r2SCAN+U run on Ni2VO7P [No. 8], at 600 K finished: median free path (heat carriers) = 8.6 nm, median speed (heat carriers) = 3.5 km/s, median lifetime (heat carriers) = 2.2 ps